Simulation summary

Sr2Sn2AsP (Pm) | BLYP | DOS near EF (about ±0.4 eV): 0.406 states/eV per atom
HfTiNi2Si8 (P2/m) | HSEsol+SOC | DOS near EF (about ±0.4 eV): 0.260 states/eV per atom | enthalpy of mixing ΔH_mix from the R-3m end members TiNiSi4 and HfNiSi4: 8.745 meV atom⁻¹
BiCrO4 (C2/c) | DFT (LDA) | DOS near EF (about ±0.4 eV): 0.361 states/eV per atom | electron spin polarization in an energy window around EF: 77.43 % | maximum local spin moment: 0.964 Bohr magnetons
Al3GaLa (Fmm2) | PBEsol+U | DOS near EF (about ±0.4 eV): 0.465 states/eV per atom
Al2AuAg (P4mm) | AM05 | DOS near EF (about ±0.4 eV): 0.269 states/eV per atom
Mo3NbSe2Te6 (P3m1) | TPSS (remark: doubtful: a missing or small moment may come from starting with too little spin, or none) | DOS near EF (about ±0.4 eV): 0.332 states/eV per atom | maximum local spin moment: 0.002 Bohr magnetons
Ta4Cu2Ni (Cmmm) | HSEsol | DOS near EF (about ±0.4 eV): 0.657 states/eV per atom | maximum zone-centre phonon frequency ω_max of the modelled cell: 313.7 cm-1 | enthalpy of mixing ΔH_mix from the P6/mmm end members Ta4Cu3 and Ta4Ni3: 23.16 meV atom⁻¹
Sn5GeSi3C3 (Cm), (010) in-plane biaxial strain of +2% | DFT-HSE06 | DOS near EF (about ±0.4 eV): 0.063 states/eV per atom | strain-induced change in total energy: 10.11 meV atom⁻¹ | average in-plane stress (tensile positive): 3.865 GPa